Calculated properties

| compound | symmetry | theory | result |
|---|---|---|---|
| Zr3N2 | R3m | DFT (PBEsol) | cell volume per atom 14.2 Å³ per atom |
| PdAgNaH4 | P4/nmm | DFT (PBE) | me* 0.35 mₑ |
| RuBiO3 | R3c | DFT (PBE) | cell volume per atom 12.3 Å³ per atom |
| LiAlVO4 | Imma | r2SCAN meta-GGA | magnetic moment per atom 0.00 μB/atom |